DFT results

Crystal & Symmetry & Case & Functional & Remark & Manganese-55 quadrupolar coupling constant [MHz] \\
\hline
wurtzite GaN & P63mc & As on N's site next to Mn on Ga's site, charge 0, spin 2, about C3v symmetry, nucleus: Mn with 3 N at 1.99 to 2.00 Å and 1 As at 2.31 Å, part of the defect and with the most spin & PBEsol on HSE06 geometries & not checked against measurements & 117 \\